{"formula": "cubic Ni12Ga4B", "sg": "Im-3m, No. 229", "xc": "r²SCAN", "density [g/cm³]": 8.94, "energy above competing phases [meV/atom]": 10, "cohesive energy [eV/atom]": 4.59, "states at Fermi level [per eV per atom]": 0.56}
{"formula": "monoclinic B37N35", "sg": "Cm, No. 8", "xc": "r²SCAN", "density [g/cm³]": 2.18, "energy above competing phases [meV/atom]": 62, "cohesive energy [eV/atom]": 6.79}
{"formula": "ThTe2", "sg": "P-3m1", "xc": "r2SCAN+U+rVV10", "density [g/cm³]": 6.74, "energy above competing phases [meV/atom]": 79}
{"formula": "tetragonal CoNi2Se", "sg": "P4/nmm, No. 129", "xc": "r²SCAN", "density [g/cm³]": 7.29, "energy above competing phases [meV/atom]": 57, "cohesive energy [eV/atom]": 4.27, "states at Fermi level [per eV per atom]": 0.62}